Simulation summary

[TASK] H_i near the Al2O3/In0.5Ga0.5As(110) interface, 0.1 Å into the In0.5Ga0.5As from interface 2, the lower (110) face of In0.5Ga0.5As against Al2O3, bonded to 1 As at charge +1, bonded to 1 Ga at charge -1 (remark: one site in one model; its depth differs with its charge; the same calculation in HSE06 missed its lab check): trap energy E_T − E_V for the +1/-1 transition, with respect to the In0.5Ga0.5As valence band = 0.51 eV